Computed values

formula & space group & system & theory & remark & result & measured \\
\hline
21R-silicon carbide & R3m, #160 & -2% uniaxial strain along [1-100] & GGA-PBEsol & - & theoretical minimum vertical band gap 2.791 eV & unstrained SiC (3C, F-43m): smallest direct gap = 6.0 eV (298 K) \\
rock-salt barium telluride & Fm$\bar{3}$m, #225 & +2.4% uniaxial strain along [001] & PBEsol+SOC & - & theoretical minimum vertical band gap 1.594 eV & - \\
CaAl$_{2}$HfO$_{6}$ & R32, #155 & - & GGA-PBEsol & - & theoretical minimum vertical band gap 3.918 eV & - \\
brookite (titanium dioxide) & - & -3% uniaxial strain along [010] & GGA-PBE & - & theoretical minimum vertical band gap 2.270 eV & unstrained TiO2 (brookite, Pbca): band gap = 3.3 eV \\
Cs$_{3}$Cl$_{2}$Br & Immm, #71 & -1.2% uniaxial strain along [100] & HSE & - & theoretical minimum vertical band gap 5.816 eV & - \\
zinc telluride & - & -1% biaxial strain in the (110) plane & GW (G0W0@PBE) & - & theoretical minimum vertical band gap 1.979 eV & unstrained ZnTe (F-43m): band gap = 2.26 eV (bulk) \\
alpha-germanium telluride & R3m, #160 & -2.4% biaxial strain in the (10-10) plane, other dimensions held & HSE & doubtful: the step to a band edge, which was taken from another method's bands, may not hold here & theoretical minimum vertical band gap 0.390 eV & - \\
Tl2Ga2Se3Te & P3m1 & - & r2SCAN+rVV10 & doubtful: the gap is so narrow that the bands may be crossed or inverted & theoretical minimum vertical band gap 0.113 eV & - \\
marcasite-type RuP2 & Pnnm & - & GGA-PBE & - & theoretical minimum vertical band gap 0.955 eV & - \\
TaNb2AsO10 & Pm & at 2.5 GPa & HSE06@PBE & - & theoretical minimum vertical band gap 3.625 eV & - \\
Ge$_{11}$Si & Cm, #8 & -0.5% biaxial strain in the (010) plane & GGA-PBE & doubtful: the gap is so narrow that the bands may be crossed or inverted & theoretical minimum vertical band gap 0.139 eV & - \\
ordered Sn$_{0.0625}$Ge$_{0.0625}$Si$_{0.875}$ & P$\bar{4}$2m, #111 & +3% uniaxial strain along [001] & WC & doubtful: the gap is so narrow that the bands may be crossed or inverted & theoretical minimum vertical band gap 0.138 eV & - \\
cadmium hafnate & Cm, #8 & - & B3LYP & - & theoretical minimum vertical band gap 4.068 eV & - \\
ordered Sn$_{0.75}$Ge$_{0.25}$Se & Pm, #6 & +1% biaxial strain in the (001) plane, other dimensions held & HSE06@PBE & - & theoretical minimum vertical band gap 1.456 eV & - \\
SrSnBr$_{4}$ & P4/nmm, #129 & - & optB88-vdW & - & theoretical minimum vertical band gap 2.564 eV & - \\
Ba$_{2}$Hf$_{2}$N$_{3}$F$_{3}$ & P$\bar{4}$m2, #115 & - & HSE06@PBE & - & theoretical minimum vertical band gap 3.563 eV & - \\
SrPbSiGeO$_{6}$ & Pmmm, #47 & +1.5% biaxial strain in the (001) plane & PBE+D3 & - & theoretical minimum vertical band gap 0.778 eV & - \\
bismuth antimonate & Cmmm, #65 & +2.4% uniaxial strain along [001] & GLLB-SC & - & theoretical minimum vertical band gap 2.682 eV & - \\
tetragonal zirconia & - & -0.5% uniaxial strain along [001] & GGA-PBEsol & - & theoretical minimum vertical band gap 4.042 eV & ZrO2 (tetragonal, P42/nmc): smallest direct gap = 5.87 eV (film, nanostructure, 5 nm layers in Al2O3 nanolaminate, Al2O3 absorption subtracted, optical transmission and reflection) \\
PbMg$_{2}$I$_{6}$ & R3m, #160 & -1.6% uniaxial strain along [0001] & PBE+D3(BJ) & - & theoretical minimum vertical band gap 2.731 eV & - \\
cadmium diarsenide & Pna2$_{1}$, #33 & - & HSE06@PBE & - & theoretical minimum vertical band gap 1.329 eV & - \\
Na$_{3}$LiCl$_{3}$I & R3m, #160 & +2% biaxial strain in the (0001) plane & r2SCAN+rVV10 & - & theoretical minimum vertical band gap 3.608 eV & - \\
RbO4Cl & F-43m & - & HSE & - & theoretical minimum vertical band gap 6.988 eV & - \\
YIn2AlN4 & I4/mmm & - & HSE03 & - & theoretical minimum vertical band gap 1.374 eV & - \\
Ce$_{2}$ZrO$_{6}$ & I4/mmm, #139 & - & HSE03 & - & theoretical minimum vertical band gap 3.288 eV & - \\
K6MnO4 & P63mc & spins alternating (0001) planes & HSE & - & theoretical minimum vertical band gap 1.581 eV; max. atomic spin moment m$_{s}$ 3.892 μB & - \\
CuAu-ordered GaP$_{0.5}$As$_{0.5}$ & P$\bar{4}$m2, #115 & -1% biaxial strain in the (001) plane & HSE06@PBE & - & theoretical minimum vertical band gap 1.983 eV & GaP0.5As0.5 (alloy, F-43m): smallest direct gap = 2.04 eV (polycrystal, 1e+17 carriers per cm³, 300 K, electroreflectance) \\
GaAlSb2 & R3m & +1% biaxial strain in the (0001) plane & HSE06@PBE & - & theoretical minimum vertical band gap 0.630 eV & - \\
ordered In$_{0.5}$Ga$_{0.5}$S & P$\bar{6}$m2, #187 & - & GW (G0W0@PBE) & - & theoretical minimum vertical band gap 1.876 eV & - \\
PbAs$_{2}$S$_{2}$Te$_{2}$ & R$\bar{3}$m, #166 & - & HSE & - & theoretical minimum vertical band gap 0.772 eV & - \\
AlTaO4 & Cmc21 & - & HSE03 & - & theoretical minimum vertical band gap 4.662 eV & - \\
MgH$_{4}$ZnO$_{4}$ & P2/m, #10 & -2.4% biaxial strain in the (100) plane & PBE+D3(BJ) & - & theoretical minimum vertical band gap 3.341 eV & - \\